First-principles data

AlB4N3P2 (Cm) by GGA-PBEsol → wavenumber of the lowest-lying optical phonon at the Brillouin zone centre (negative if imaginary) 101.0 cm-1
CaReBr5Cl (P1) by r²SCANh (remark: not the ground state) → magnetic moment per atom 0.38 μB/atom
Sn2Pt2S7Te (Cm), shear strain of +5.4% between the [001] and [010] directions by r2SCAN meta-GGA (remark: without LO-TO splitting) → highest phonon wavenumber at q = 0 (without LO–TO splitting) 337 cm-1
Hg4STe3 (C2/m) by HSE03 → density of states within about 0.2 eV of the Fermi energy 0.425 states/eV per atom